## monoclinic BaPdSe2O6 (C2/c)
DFT (PBEsol) results
orientationally averaged effective hole mass (harmonic average): 1.641 mₑ